Computed values

At the r2SCAN level, the (11-28) surface of Ca2ZnGe3 (P63/mmc) shows a surface energy of 0.79 J/m².